[r²SCAN+rVV10] otherwise H-covered Si(001)-2×1 with rebonded SB steps, reaction SiH3CH3(g) → SiH2CH3* + H* (dissociative adsorption) at two neighbouring rebonded atoms at a step's foot (bare Ge and bare Ge), 4.73 nm² cell (remark: this method missed its lab check on barriers): activation barrier (from the adsorbed state) = 0.20 eV, transition-state energy (relative to the separated reactants) = -0.25 eV, reverse barrier = 1.78 eV
[ωB97M-V//r²SCAN+rVV10] Ge(100)-(2×1), with one H on each dimer atom, reaction Ge-H* + HfCl4 → Ge-Cl* + HfHCl3 (ligand's swap with surface hydrogen), 1.28 nm² cell (remark: not checked against measurements): activation barrier (from the adsorbed state) = 1.36 eV, transition-state energy (relative to the separated reactants) = 0.69 eV, reverse barrier (from the adsorbed products) = 0.27 eV, overall barrier (largest rise from any state to a later one, desorption included) = 1.93 eV